First-principles data

We ran r2SCAN+rVV10 on Na2Sn3S4 (R-3m) and found that its formation energy is -0.54 eV/atom.

We ran r²SCAN on Ti4C (Cmce) and found that its formation energy is -0.37 eV/atom.

We ran r²SCAN on Ti6CuGa (Pm-3) and found that its volume is 15.7 Å³/atom.

We ran r²SCAN on Ca3Co13C2 (P6/mmm) (remark: the magnetic order is undecided) and found that its largest atomic moment is 2.06 μB, its magnetisation is 0.96 T, its size of the spin polarisation at Fermi level is 64 % and its lead of parallel spins over the best other order is 1 meV per magnetic atom.

When Co2PdS4 (Imma) is calculated with PBEsol, the magnetic moment is 0.00 μB/atom.

We ran r2SCAN+rVV10 on Th4AuBi2As (P4/mmm) and found that its density is 12.20 g/cm³, its energy above competing phases is 268 meV/atom, its cohesive energy is 5.37 eV/atom and its states at Fermi level is 0.67 per eV per atom.

When Sb2B3N3TeBr (P321) is calculated with HSE06, the theoretical least direct gap is 1.02 eV and the theoretical band gap with spin-orbit coupling is 0.74 eV.

We ran r²SCAN on GaTiN (R-3m) and found that its theoretical band gap is 0.00 eV.

When CaSiAs2S6 (P1) is calculated with r²SCAN, the volume is 28.8 Å³/atom.

We ran r2SCAN+rVV10 on Ga3P4 (Cm) and found that its volume is 20.1 Å³/atom.

We ran r²SCAN on GeTaN3 (R-3) and found that its density is 9.22 g/cm³, its energy above competing phases is 263 meV/atom and its cohesive energy is 5.73 eV/atom.

We ran r²SCAN on LuZrO3F (Pc) and found that its formation energy is -3.88 eV/atom.

When B1 beryllium monoxide is calculated with r²SCAN, the bulk modulus is 261 GPa. Experiment gives BeO (wurtzite, P63mc) a bulk modulus of 224.4 GPa (298 K, adiabatic, Hill average from single-crystal constants, ultrasonic pulse).

We ran HSE06 on beryllium phosphorus nitride (Fd-3m) and found that its theoretical band gap is 5.14 eV.

When copper dichloride (I4_1/a) is calculated with r2SCAN+U, the theoretical least direct gap is 1.58 eV.

We ran r2SCAN+U on Lu2MnO4 (Cccm) and found that its largest atomic moment is 4.35 μB, its magnetisation is 0.00 T and its lead of parallel spins over the best other order is -20.2 meV per magnetic atom.